| compound | symmetry | case | functional | remark | result |
|---|---|---|---|---|---|
| Br-covered Si(001)-2×1 | - | neutral S atom on Si's site, 2.36 nm² cell | r2SCAN+rVV10 | - | mean host–S bond length for substitutional S in the third atomic layer between the dimer rows 2.33 Å; mean bond length of S to its host neighbors in the fourth layer, inter-row site 2.48 Å; mean S–host bond length in the fourth atomic layer (under a dimer row) 2.43 Å; mean distance from sulfur in the sixth atomic layer to its bonded host neighbours 2.46 Å; mean S–host bond distance at a ninth-layer site 2.46 Å; ⟨d(S–host)⟩, top layer, site's Br removed 2.32 Å |
| corundum (alumina) | - | Y_Al–Mg_Al complex, charge 0, spin 1/2, about C1 symmetry, nucleus: Y with 8 O at 2.07 to 3.05 Å, part of the defect, 4.12 Å from the atom with the most spin | PBEsol on HSE06 geometries | - | Voronoi spin population of the atom 0.014 electrons |
| reaction Al(CH3CH(CH2)CH3)(Me-amd)* → Al(Me-amd)* + CH3CH(CH2)CH3* on Al/Cu-terminated θ-CuAl2(101) | - | Me-amd: N,N'-dimethylacetamidinate | rev-vdW-DF2 | - | TS Al···C distance (bond cleavage) 2.54 Å; ν_imag of the transition state (magnitude, slab frozen) 52 cm^-1; Bader charge on the adsorbate in the transition state (net) 0.36 e; E_ZPE(TS) − E_ZPE(IS) -0.02 eV |
| boron nitride (BN) | F4̄3m | v_N–Si_B complex, charge -1, spin 1/2, about C1 symmetry, nucleus: Si with 3 N at 1.89 to 1.97 Å and 3 B at 2.00 to 2.14 Å, part of the defect, 2.14 Å from the atom with the most spin | PBEsol on HSE06 geometries | the isotropic part lacks core polarization | ²⁹Si isotropic hf coupling (A_xx + A_yy + A_zz)/3 8.70 MHz; axial component b of the ²⁹Si hyperfine tensor (A∥ = a + 2b) -29.0 MHz |
| freestanding (112)-oriented tetragonal HfO₂ (P42/nmc) thin film with a thickness of 8 cation layers | - | 3 adsorbed NH₃ per face per 36 Å² surface unit cell, indices based on a 3.6 × 3.6 × 5.2 Å unit cell | PBEsol on r2SCAN+rVV10 geometries | not checked against measurements; the film left that phase as it relaxed, and what it became depends on the search | slab energy in excess of the bulk crystal and free NH₃ at 0 K, divided by the total area of both surfaces -0.066 J m⁻² |
| α-cristobalite SiO2(101) with 4.9 single silanols per nm² | - | band of the torsion of OH bonded to Mo (mixed with the motion of the slab's own bonds; one mode per cell) at the reacting site after the step O-MoCl4* + H2O → O-MoCl3(OH)* + HCl (earlier: MoCl5 binds at O-H and loses Cl as HCl), 1.6 nm² cell | DFT (PBEsol) | such values missed their lab check in r2SCAN+rVV10; the product may have lower forms; less sure, as it couples to atoms that were held | band position (harmonic approximation) 849 cm^-1 |
| indium phosphide (InP) | F4̄3m | interstitial Li at the perfect screw dislocation, Burgers vector 1/2⟨110⟩, line along ⟨110⟩, core structure: glide set, reconstructed with a double period, one defect per 16.7 Å of line | r2SCAN meta-GGA | - | distance between Li and its closest neighboring atom at the core, charge +1 2.69 Å; net atomic charge of Li at the dislocation core from Löwdin population analysis, charge state +1 0.76 e; lowest-energy site to core center distance (q = +1) 2.0 Å; excess Voronoi volume of its most stable site in the clean dislocation core, for charge state +1 3.6 % |
| a-Al₂O₃-coated a-InGaZn₄O₇ | - | Al atom (bonded to 5 O at 1.82 to 1.92 Å; 4.6 Å from the defect's centre; 2.2 Å into the amorphous Al2O3 from the interface) at an O vacancy with added H (charge +3; 2.6 Å into the amorphous Al2O3 from the interface) in a stack | HSE06 ΔSCF | atoms' shifts narrowly missed their lab check; one small model of the interface; includes a wider rearrangement of the stack; atoms move off their sites; the passivant doesn't stay bonded at the defect; the frozen core made Al's shifts 12% off in test molecules | Al 2p BE shift vs. the same atom without the defect 1.02 eV |
| substitutional Be on the Ni site in amorphous Ni₅₀Zr₅₀ | - | site average | PBEsol on r2SCAN geometries | not checked against measurements; a learned potential made the glass; only 2 sites gave a value; sites were chosen for an easy hop of the host's atom | binding energy with an adjacent nickel vacancy, positive when binding is favorable -0.06 eV; barrier to jump into a neighbouring Ni vacancy 0.50 eV |
| reduced-density amorphous InGaZnO₄ (ρ = 5.53 g cm⁻³) | - | O vacancy with one H 2.6 Å away (charge 0; as H on metal; the missing O was bonded to 4 In; the metals nearest to the vacant site are In at 2.1 Å, In at 2.2 Å, In at 2.6 Å, In at 2.7 Å and Ga at 3.6 Å) | HSE06 on r2SCAN geometries | not checked against measurements; a learned potential made the glass; this form is never the stable one in HSE06 | In, Ga and H hyperfine-induced ESR width (SD of the full spectrum about its centre) 302.3 mT; second-moment width √M_2 of the full In, Ga and H ESR hyperfine envelope omitting the nucleus with the largest share of M_2 66.7 mT; fractional spin participation ratio in a supercell of approximately 170 atoms 0.038 |
| reaction Zr(N(CH3)2)3(Cp)* → Zr(N(CH3)2)2(Cp)* + N(CH3)2* on Si-terminated ZrSi2(021) (axes c < a < b) | - | - | rev-vdW-DF2 | this method puts whole depositions too far uphill | energy change of the surface reaction, each species adsorbed on its own -2.08 eV |
| the reaction SiH4* → SiH3* + H* on Si-terminated MnP-type RhSi(011) (axes b < a < c) precovered with 4.4 PF3 per nm² | - | 1.58 nm² cell | harmonic transition-state theory on r2SCAN+rVV10//rev-vdW-DF2 | the same calculation in rev-vdW-DF2 missed its lab check on clean surfaces' barriers; any barrier to entering the layer is left out; no saddle was found on the path | log10 of the reactive sticking coefficient at 300 °C, neglecting site blocking by the layer -0.1 |